When an In atom (neighbours O at 2.02, 2.05, 2.09, 2.19 and 2.28 Å; nearest metal Ga at 2.93 Å; 3.17 Å from the defect) at interstitial H (charge +1; as a hydroxyl; nearest metals Zn at 2.4 Å, In at 2.5 Å, Zn at 2.8 Å, Zn at 2.9 Å and Ga at 3.2 Å) in amorphous InGaZnO4 of low density (4.75 g/cm³) is calculated with r²SCAN (remark: not checked against measurements; a learned potential made the glass; includes a lasting rearrangement of the glass; without the cell's charged background, about 0.2 eV higher per unit of positive charge; with the core hole its sign may differ), the initial-state In 1s binding-energy shift (relative to its element's mean in the defect-free film) is -0.04 eV and the initial-state In 1s binding-energy shift (relative to the same atom without the defect) is -0.31 eV.